First-principles data

shorted metal-ferroelectric-metal structure of Pca2_1 Hf0.5Zr0.5O2(001) with Mo(110) as top and bottom electrodes, 8 cation planes thick, ordered alloy, bcc Mo strained to fit the film, abrupt single-domain model, polarization counted from cubic fluorite, with 1 O added for each outermost cation at its top interface, polarized toward the top interface / TASK on r²SCAN+rVV10 geometries (remark: not checked against measurements) / out-of-plane electric field Ez inside the film (negative if antiparallel to P): 0.0 MV/cm